Computed values

We ran GGA-PBEsol on SnHg2CdTe4 (space group I-4) and found that its frequency of the lowest Γ-point optical mode (negative values denote imaginary frequencies) is 15.56 1/cm.
We ran GGA-PBEsol on SnPbSeTe (space group Pmm2) and found that its frequency of the lowest Γ-point optical mode (negative values denote imaginary frequencies) is 15.96 1/cm.
We ran HSE on Ga2SbS4 (space group I4/m) (+2.4% biaxial strain in the (001) plane, other dimensions held) and found that its frequency of the lowest Γ-point optical mode (negative values denote imaginary frequencies) is -56.90 1/cm.
We ran GGA-PBEsol on Al3InS6 (space group Cm) (+3% biaxial strain in the (001) plane, other dimensions held) and found that its frequency of the lowest Γ-point optical mode (negative values denote imaginary frequencies) is 63.32 1/cm, its average ε∞ is 4.394 and its polarization-averaged long-wavelength refractive index is 2.096.
We ran PET-OMAD-S (machine-learned potential) on InCuBa2 (space group Fm-3m) and found that its frequency of the lowest Γ-point optical mode (negative values denote imaginary frequencies) is 38.87 1/cm.
When AgRhMg4 (space group P4/mmm) (at p = 4.5 GPa) is calculated with GGA-PBEsol, the frequency of the lowest Γ-point optical mode (negative values denote imaginary frequencies) is 76.74 1/cm.
When KRbTe (space group P4/nmm) is calculated with GGA-PBEsol, the frequency of the lowest Γ-point optical mode (negative values denote imaginary frequencies) is 40.48 1/cm, the average ε∞ is 3.983 and the polarization-averaged long-wavelength refractive index is 1.996.
We ran SevenNet-0 (machine-learned potential) on Ti2LaNaO6 (space group C2/m) and found that its frequency of the lowest Γ-point optical mode (negative values denote imaginary frequencies) is 16.77 1/cm.